First-principles data

According to rev-vdW-DF2, the band of the Si-O stretch of OH bonded to Si (mixed with the bend of OH bonded to Si; motion of the slab's own bonds; 5 modes per cell) at the reacting site before the step O-H* + SiH3(NiPr2) → O-SiH3* + HNiPr2 on α-cristobalite SiO2(101) with 4.9 single silanols per nm² (1.6 nm² cell) (remark: not checked against measurements) has a per-cell infrared absorption intensity for light polarized normal to the surface of 320 km/mol.
At the HSE06 level, the (Ta_Hf–N_O) defect complex in monoclinic hafnium oxide (most favourable atomic arrangement for each defect charge) (remark: the pair may not be bound; the supercell may bias an open shell's anisotropy; not checked against measurements) shows a strain derivative of the defect formation energy, dE_f/dε, for biaxial tension in the (001) plane, q = +3, EF at the VBM of 59 meV/% and a ∂E_form/∂ε for [100] uniaxial loading with free lateral relaxation, tensile strain positive, charge +3, Fermi energy at the VBM of 56 meV/%.